Simulation summary

[DFT-r2SCAN] HfZrMoAu (#99): electronic DOS in a window of about ±0.2 eV centered on the Fermi energy = 0.720 states/eV per atom, Fermi velocity averaged over the Fermi surface = 4.293 10⁵ m/s, direction-averaged Drude plasma frequency = 4.751 eV, bare in-plane plasma frequency ωp,ab = 4.694 eV, bare c-axis plasma frequency ωp,c = 4.863 eV, direction-averaged ρλ = 10.91 10⁻¹⁶ Ω m²
[TM] ScHf5 (P-62m): electronic DOS in a window of about ±0.2 eV centered on the Fermi energy = 0.667 states/eV per atom
[PBEsol+SOC] SnPAsO6 (P312), on the lattice of SnVAsO6: electronic DOS in a window of about ±0.2 eV centered on the Fermi energy = 0.051 states/eV per atom
[LDA (VWN)] Cr3N2 (#166), uniaxially strained by -2.4% along [1-100]: electronic DOS in a window of about ±0.2 eV centered on the Fermi energy = 0.750 states/eV per atom
[PBEsol+SOC] Mo (Fddd): electronic DOS in a window of about ±0.2 eV centered on the Fermi energy = 0.759 states/eV per atom, Fermi velocity averaged over the Fermi surface = 4.903 10⁵ m/s
[r2SCAN+D3(BJ)-ATM] ReMoS3Te (#156): electronic DOS in a window of about ±0.2 eV centered on the Fermi energy = 0.398 states/eV per atom
[MS-PBEl] V2GaC MAX phase, biaxially strained by +1.5% in the (0001) plane: electronic DOS in a window of about ±0.2 eV centered on the Fermi energy = 0.586 states/eV per atom, strain energy = 7.074 meV per atom, ⟨σ∥⟩ (tension positive) = 4.007 GPa
[DFT-r2SCAN] Sc2C (Pnnm): electronic DOS in a window of about ±0.2 eV centered on the Fermi energy = 0.711 states/eV per atom, ΔE relative to R-3m = 90.89 meV per atom
[SCAN] Ru2O3 (#15): electronic DOS in a window of about ±0.2 eV centered on the Fermi energy = 0.624 states/eV per atom
[DFT-r2SCAN] Cu7Si (Fm-3m), +1% uniaxial strain along [110], other dimensions held: electronic DOS in a window of about ±0.2 eV centered on the Fermi energy = 0.255 states/eV per atom, strain energy = 0.960 meV per atom, σ_uniaxial (tensile > 0) = 2.633 GPa
[MS2] NbTe (#187): electronic DOS in a window of about ±0.2 eV centered on the Fermi energy = 0.644 states/eV per atom, Fermi velocity averaged over the Fermi surface = 4.682 10⁵ m/s
[WC] LuCr2Si2 (#139): electronic DOS in a window of about ±0.2 eV centered on the Fermi energy = 0.441 states/eV per atom, largest local magnetic moment (spin contribution) = 1.607 μB
[DFT-HSE06] VNbW2C2 (#6): electronic DOS in a window of about ±0.2 eV centered on the Fermi energy = 0.358 states/eV per atom
[DFT-r2SCAN] La2SnN (#166), cell parameters taken from Y2SnN: electronic DOS in a window of about ±0.2 eV centered on the Fermi energy = 0.472 states/eV per atom, Fermi velocity averaged over the Fermi surface = 4.261 10⁵ m/s, direction-averaged Drude plasma frequency = 3.581 eV, bare in-plane plasma frequency ωp,ab = 4.046 eV, direction-averaged ρλ = 19.72 10⁻¹⁶ Ω m², ab-plane ρ × λ = 16.33 10⁻¹⁶ Ω m²
[DFT-r2SCAN] BaRh2Sn (#166), uniaxially strained by -1.5% along [0001]: electronic DOS in a window of about ±0.2 eV centered on the Fermi energy = 0.664 states/eV per atom, Fermi velocity averaged over the Fermi surface = 4.610 10⁵ m/s, strain energy = 1.586 meV per atom, σ_uniaxial (tensile > 0) = -1.291 GPa
[LDA+SOC] BaRuAs (#129), under biaxial strain of +2% in the (001) plane, other dimensions fixed: electronic DOS in a window of about ±0.2 eV centered on the Fermi energy = 0.672 states/eV per atom